Calculated properties

Formula  Symmetry  Method  Remark  Maximum zone-center phonon frequency (no LO-TO splitting) [cm-1]
Fe6CoPt2Ni  P4mm  SevenNet-l3i5 (machine-learned potential)  without LO-TO splitting  323